Simulation summary

tetragonal Ba2HfO4 [I4/mmm, No. 139] by DFT-PBE → minimum optical phonon frequency ω_min at the Γ point (imaginary modes negative) 83.41 cm-1, direction-averaged optical dielectric constant 4.360, polarization-averaged long-wavelength refractive index 2.088, n_e − n_o 0.024
cubic N2O6Zn [Pa-3, No. 205], ε = +3% along [111], all other strain components zero by DFT-PBEsol → mean NN distance 1.351 Å, distance from nitrogen to the closest atom in its first coordination shell 1.255 Å, maximum first-shell N–neighbour separation r_max 1.257 Å